Crystal, Symmetry, Method, Harmonic average of the effective mass of holes over crystal directions [m0]
C2N4O4S3, #15, rVV10, 3.838